Crystal, Case, Theory, Remark, ΔE_rxn for the ligand-uptake step [eV]
a-AlF₃, "reaction Al(py)* + pyridine(g) → Al(py)2* (py = pyridine) at a top Al atom (originally bonded to 5 F), surface unit cell of 1.39 nm²", HSE06-D3(BJ)//r²SCAN+rVV10, not checked against measurements; a state may be metastable; one site of one small amorphous model, -1.64
surface-fluorinated rutile-type SnO₂(110) with an areal F density of 9.3 nm⁻², "reaction Sn(C2H5)* + F* + C2H6(g) → Sn(C2H5)2* + HF(g) at a top Sn atom (originally bonded to 5 O and 1 F), surface unit cell of 1.29 nm²", RPBE//r²SCAN+rVV10, not checked against measurements; a state may be metastable; sensitive to the slab's thickness, 2.19
fluorinated (1̄11) surface of monoclinic HfO₂ with 18.3 F atoms per nm², "reaction Hf(CO)* + CO(g) → Hf(CO)2* at a top Hf atom (originally bonded to 6 F; already out on the surface, 6.3 Å from its lattice site), on a reconstructed surface, cell area 1.31 nm²", ωB97M-V//r²SCAN+rVV10, "not checked against measurements; a state may be metastable; the surface has many rebuilt forms, and lower ones may exist; the surface is metastable, as it has a lower form", -0.33
pristine hexagonal La₂O₃(0001), "reaction La* + CH3COOH(g) → La(CH3COO)* + H* (on O) at a top La atom (originally bonded to 6 O), surface unit cell of 1.20 nm²", RPBE//r²SCAN+rVV10, not checked against measurements, -0.89